Calculated properties

With r2SCAN meta-GGA, we obtain for AlNiMnMg [F4̄3m] a maximum on-site magnetic moment of 3.73 μ_B, a magnetic polarization J of 0.83 T, a modulus of the electron spin polarization P(EF) of 100 % and an energy of the lowest non-ferromagnetic order relative to the ferromagnetic state of 214 meV per magnetic atom.
Calculations on NpCaF₆ [P6̄m2] with r2SCAN meta-GGA yield a ρ of 6.59 g/cm^3, a ΔE vs. competing phases of 121 meV per atom and a cohesive energy of 5.46 eV/atom.